Computed values

GAM gives the (010) surface of ZrPd2Si2 [Cmc21] (11.2 Å film) an electronic density of states near the Fermi level (within about 0.2 eV) of 0.494 states/eV per atom.
DFT (PBEsol) predicts that a Pd<sub>5</sub>Te(010) slab [C2/m] (4.0-Å-thick slab) (remark: doubtful) has an electronic density of states near the Fermi level (within about 0.2 eV) of 1.052 states/eV per atom.
HSE06 hybrid DFT gives a Ca<sub>3</sub>RhCu(100) slab [Pmmn] (12.6-Å-thick slab) (remark: doubtful) an electronic density of states near the Fermi level (within about 0.2 eV) of 0.500 states/eV per atom.
DFT-LDA gives a TiAu<sub>2</sub>Al(110) slab [P4/mmm] (4.3-Å-thick slab) (remark: doubtful) an electronic density of states near the Fermi level (within about 0.2 eV) of 0.803 states/eV per atom and a spin polarisation in the vicinity of the Fermi level of 7.54 %.
DFT (PBEsol) predicts that a LaPtPdAl<sub>2</sub>(100) slab [P4/nmm] (4.4-Å-thick slab) (remark: doubtful) has an electronic density of states near the Fermi level (within about 0.2 eV) of 0.567 states/eV per atom.
r2SCAN meta-GGA predicts that a (001) slab of La<sub>4</sub>GeSb (ca. 9 Å thick, in the ordered crystal's own setting, outermost Sb sites occupied by Bi) has an electronic density of states near the Fermi level (within about 0.2 eV) of 1.311 states/eV per atom.
DFT-LDA gives an Y<sub>5</sub>SiSe<sub>4</sub>(100) slab [I4/m] (9.0-Å-thick slab) an electronic density of states near the Fermi level (within about 0.2 eV) of 0.461 states/eV per atom.
mBEEF gives a (001) slab of SrIr<sub>4</sub>Ga<sub>2</sub>Ge<sub>4</sub> (ca. 9 Å thick, in the ordered crystal's own setting, outermost Ge sites occupied by Sn) (remark: doubtful) an electronic density of states near the Fermi level (within about 0.2 eV) of 0.354 states/eV per atom.
r2SCAN meta-GGA predicts that a (11-20) slab of Sc<sub>2</sub>InS (ca. 9 Å thick, in the ordered crystal's own setting, outermost S sites occupied by O) has an electronic density of states near the Fermi level (within about 0.2 eV) of 0.635 states/eV per atom.
DFT (PBEsol) predicts that 6R-calcium disilicide [R-3m] has an electronic density of states near the Fermi level (within about 0.2 eV) of 0.176 states/eV per atom.
r²SCAN+SOC predicts that the (11-20) surface of CaScCu2Ge2 [P-3m1] (6.3 Å film) has an electronic density of states near the Fermi level (within about 0.2 eV) of 0.662 states/eV per atom.
HSE12s gives YScRhPt [P4mm] (remark: doubtful) an electronic density of states near the Fermi level (within about 0.2 eV) of 0.497 states/eV per atom and an average v<sub>F</sub> of 5.919 10⁵ m/s.
r²SCAN+SOC predicts that VIr<sub>3</sub> [P6<sub>3</sub>/mmc] has an electronic density of states near the Fermi level (within about 0.2 eV) of 0.379 states/eV per atom.
DFT (PBEsol) predicts that a TiMnSb(100) slab [Pnma] (13.4-Å-thick slab) (remark: doubtful) has an electronic density of states near the Fermi level (within about 0.2 eV) of 0.717 states/eV per atom, a spin polarisation in the vicinity of the Fermi level of -22.38 % and a maximum atom-resolved spin moment of 2.370 μ_B.
TM gives an AgAuPdSn(11-20) slab [P3m1] (7.7-Å-thick slab) an electronic density of states near the Fermi level (within about 0.2 eV) of 0.388 states/eV per atom.
r2SCAN meta-GGA gives a (100) slab of ScMnSi (ca. 8 Å thick, in the ordered crystal's own setting, outermost Mn sites occupied by Fe) an electronic density of states near the Fermi level (within about 0.2 eV) of 0.554 states/eV per atom, a spin polarisation in the vicinity of the Fermi level of -26.94 % and a maximum atom-resolved spin moment of 2.575 μ_B.
HSE06 hybrid DFT predicts that a (110) film of Ru2Rh2NiAl5 (about 8 Å thick, with Cu for the outermost Ru) has an electronic density of states near the Fermi level (within about 0.2 eV) of 0.294 states/eV per atom.
r2SCAN meta-GGA predicts that a MgY<sub>3</sub>Ir<sub>3</sub>Zn<sub>2</sub>(010) slab [Amm2] (12.2-Å-thick slab) has an electronic density of states near the Fermi level (within about 0.2 eV) of 0.388 states/eV per atom.
vdW-DF3-opt2 predicts that an ordered Ba<sub>0.75</sub>Ca<sub>0.25</sub>(11-20) slab [P-6m2] (4.2-Å-thick slab) (remark: doubtful: a label or description may not fit the structure that was computed) has an electronic density of states near the Fermi level (within about 0.2 eV) of 1.927 states/eV per atom.
DFT (PBEsol) predicts that a PdAu<sub>4</sub>In(100) slab [C2/m] (13.0-Å-thick slab) has an electronic density of states near the Fermi level (within about 0.2 eV) of 0.373 states/eV per atom.
MS-B86bl predicts that a 2D slab of Cu<sub>2</sub>MoCl<sub>6</sub> [R-3] (1-layer-thick film) has an electronic density of states near the Fermi level (within about 0.2 eV) of 0.540 states/eV per atom, a spin polarisation in the vicinity of the Fermi level of 99.82 % and a maximum atom-resolved spin moment of 2.032 μ_B.
DFT-LDA gives a MnAgAl<sub>2</sub>(110) slab [P4/mmm] (9.8-Å-thick slab) (remark: doubtful) an electronic density of states near the Fermi level (within about 0.2 eV) of 0.522 states/eV per atom and a spin polarisation in the vicinity of the Fermi level of -15.59 %.
HSEsol+SOC predicts that a (001) slab of MgScNi (ca. 8 Å thick, in the ordered crystal's own setting, outermost Mg sites occupied by In) has an electronic density of states near the Fermi level (within about 0.2 eV) of 0.432 states/eV per atom.
HSE06 hybrid DFT gives a Sc<sub>5</sub>GaTe<sub>4</sub>(110) slab [I4/m] (12.9-Å-thick slab) an electronic density of states near the Fermi level (within about 0.2 eV) of 0.426 states/eV per atom.